Compound & Space group & System & Method & Remark & Result \\
\hline
HfO2 & Pca21 & interstitial H next to interstitial O, charge -3, C1 symmetry, local vibrational mode: the 2nd highest of 4 & r2SCAN meta-GGA & - & harmonic frequency shift on replacing the defect's hydrogen with deuterium -359.6 cm⁻¹; harmonic frequency ratio r = ω(H)/ω(D) for deuterium substitution of the defect's hydrogen 1.384 \\
GaN (gallium nitride) & - & Al-vacancy pair (Al$_\text{Ga}$–V$_\text{Ga}$), charge -1, C1 symmetry, local vibrational mode: the 2nd highest of 5, in a phonon gap & r2SCAN meta-GGA & its lab check passed, but had no case like this & harmonic ¹⁴N → ¹⁵N isotope shift for an N atom 1.81 Å from the defect Al atom -5.9 cm⁻¹ \\